* tetragonal BaAg2SbAs in I4mm, no. 107, SL with (m, n) = (1, 1): r2SCAN density of states within about 0.4 eV of the Fermi energy 0.342 states/eV per atom